Computed values

compound, symmetry, method, bulk modulus [GPa]
Sr₃PbSe₄, I4/mmm, r²SCAN+rVV10, 48
Be₂SiS₂Br₄, Ibam, r2SCAN meta-GGA, 8